Computed values

Q: What does an optimally tuned hybrid (PBE-based, with a spin-orbit correction) give for CdBe4Te5 in No. 5?
A: The theoretical excess of the least direct gap over the band gap, by the optimally tuned hybrid is 0.03 eV.

Q: What does r2SCAN give for the (001) surface of SrBeF4 in P21/c?
A: The surface energy is 0.48 J/m².

Q: What does derived from HSE06, and from the study of self-trapping (r²SCAN+rVV10, with the carrier's self-interaction removed), with any spin-orbit correction give for K12(AsO5)(AsO4)3 in No. 1?
A: The theoretical band gap, with any spin-orbit shift, less the depth of the self-trapped hole's level is 2.00 eV.

Task: estimate the r2SCAN result for a (10-1)-oriented Ta4Ni3Os3Rh2 surface in No. 6 (NSP calculation).
Answer: surface energy 2.95 J/m²

Task: estimate the r2SCAN result for LiMnPd2 in No. 225.
Answer: density 8.08 g/cm³, energy above competing phases 6 meV/atom, cohesive energy 3.73 eV/atom and states at Fermi level 0.22 per eV per atom

Q: What does G0W0 with spin-orbit coupling give for Ca2CdS3 in No. 164?
A: The theoretical band gap is 4.23 eV.

Task: estimate the r2SCAN result for BaLa2ZnO5 in No. 140.
Answer: net magnetic moment 0.00 μB per atom

Q: What does r2SCAN give for TiW2O6 in No. 136?
A: The volume is 10.9 Å³ per atom.

Q: What does r²SCAN+rVV10 give for Na2Sn(OH)6 in No. 148?
A: The density is 3.19 g/cm³, the energy above competing phases is 9 meV/atom and the cohesive energy is 3.91 eV/atom.
In the lab, Na2Sn(OH)6 (R-3) shows a density of 3.03 g/cm³ (given as specific gravity).

Q: What does r2SCAN give for Re2C in No. 194?
A: The volume is 11.5 Å³ per atom.

Task: estimate the r2SCAN result for Ag4Ru4O13 in No. 166.
Answer: density 6.70 g/cm³, energy above competing phases 49 meV/atom, cohesive energy 4.22 eV/atom and states at Fermi level 0.25 per eV per atom

Task: estimate the HSE06 result for AlRhO3 in R3c.
Answer: theoretical least direct gap 3.72 eV

Q: What does r²SCAN+rVV10 give for a (010)-oriented SiSe surface in No. 36?
A: The surface energy is 0.14 J/m².

Q: What does r2SCAN give for the (101) surface of AgTaO3 in Pnma?
A: The ionization potential is 5.15 eV.

Task: estimate the PBEsol result for Hf2In4Sn in No. 127.
Answer: bulk modulus 85 GPa

Task: estimate the r2SCAN result for a (103)-oriented NaNi2Ge2 surface in No. 139 (NSP calculation).
Answer: work function 4.11 eV

Q: What does HSE06 give for SrPbW2O8 in No. 82?
A: The theoretical band gap is 4.70 eV.

Task: estimate the r²SCAN+D4 result for Ra5Hg4As2 in P-3m1.
Answer: bulk modulus 16 GPa

Q: What does r²SCAN+U+rVV10 give for NaNi2CoO6 in No. 10?
A: The formation energy is -1.07 eV per atom.

Q: What does r2SCAN give for a (001)-oriented Pd5Pt4Bi surface in No. 139?
A: The surface energy is 1.25 J/m².

Task: estimate the r2SCAN result for a (120)-oriented Y6SiTe7 surface in No. 2 (remark: on (120), next to Si and Y).
Answer: barrier to splitting gaseous H2 in r2SCAN 0.59 eV, barrier to splitting adsorbed H2 in r2SCAN 0.78 eV, transition-state energy for splitting H2 in r2SCAN 0.59 eV and energy of H2's fragments side by side in r2SCAN 0.54 eV

Task: estimate the the study of a defect (r²SCAN+rVV10, against HSE06's band edges, with one trapped carrier's self-interaction removed) result for Ge on Sb's site in CsSbO2 in C2/c.
Answer: defect's formation energy in mid-gap, under the growth that favours it 1.26 eV

Q: What does r²SCAN+rVV10 give for InGaI3 in No. 148?
A: The shear modulus is 3 GPa and the Young's modulus is 8 GPa.

Q: What does r2SCAN give for a (001)-oriented PaPt5Al surface in No. 123?
A: The surface energy is 1.67 J/m².

Q: What does r2SCAN give for the (0001) surface of K3La2Cd4As3Se4 in P-3m1?
A: The surface energy is 0.43 J/m².

Task: estimate the r2SCAN result for Ba6Ge5N2 in No. 59.
Answer: density 5.27 g/cm³, energy above competing phases -3 meV/atom, cohesive energy 3.91 eV/atom and states at Fermi level 0.19 per eV per atom

Q: What does r²SCAN, by a search for non-collinear orders give for V13O16 in I-43m?
A: The net moment with spins free to turn is 0.00 μB per formula unit.

Q: What does r2SCAN give for a (11-20)-oriented ScFeOs2Al2 surface in No. 164?
A: The surface energy is 2.12 J/m².

Q: What does r²SCAN+rVV10 give for B14As3P11 in No. 115?
A: The bulk modulus is 165 GPa.

Task: estimate the r²SCAN+rVV10 result for Nb2IF4 in No. 229.
Answer: shear modulus 11 GPa and Young's modulus 28 GPa

Q: What does r2SCAN give for K3Sc3PoSe5 in No. 8?
A: The formation energy is -1.75 eV per atom.

Task: estimate the r²SCAN+U result for RbKNaFeF6 in No. 216.
Answer: largest atomic moment 4.09 μB, magnetisation 0.00 T and lead of parallel spins over the best other order -1 meV per magnetic atom